Calculations on the Si–vacancy complex (Si(Hf)–V(O)) in monoclinic hafnium(IV) oxide (defect charge -1, O site with CN = 3, C1 point symmetry) with HSE06 at r2SCAN's lattice yield an average distance between the defect Si atom and 2 neighboring O atoms of 1.714 Å.